Compound & Symmetry & Functional & Result \\
\hline
PbCu16Al16Te15S16 & P1 & B3LYP & theoretical fundamental gap including spin–orbit effects 1.46 eV; density ρ 4.42 g/cm³; energy relative to the most stable decomposition products 73 meV/atom \\
Sr$_{19}$In$_{2}$Sn$_{19}$O$_{40}$ & C2 & HSE06+D3 & theoretical fundamental gap including spin–orbit effects 0.43 eV; density ρ 5.06 g/cm³; energy relative to the most stable decomposition products 236 meV/atom \\
ScGa$_{15}$N$_{16}$ & I$\bar{4}$3m & DFT-HSE06 & theoretical fundamental gap including spin–orbit effects 3.16 eV \\
Ga$_{8}$SbAs$_{7}$ & R3m & DFT-HSE06 & theoretical fundamental gap including spin–orbit effects 0.18 eV \\
Ba$_{18}$Y$_{11}$BiMo$_{6}$O$_{54}$ & C2/m & DFT-HSE06 & theoretical fundamental gap including spin–orbit effects 0.72 eV \\
Sb$_{20}$S$_{3}$F$_{54}$ & P1 & DFT-HSE06 & theoretical fundamental gap including spin–orbit effects 3.94 eV \\
Ti$_{16}$Ge$_{8}$O$_{47}$Se & Pm & DFT-HSE06 & theoretical fundamental gap including spin–orbit effects 3.64 eV; density ρ 2.57 g/cm³; energy relative to the most stable decomposition products 72 meV/atom \\
Ag16PbMg7Ge8Se32 & P-4 & HSEsol & theoretical fundamental gap including spin–orbit effects 1.10 eV; density ρ 5.31 g/cm³; energy relative to the most stable decomposition products 18 meV/atom \\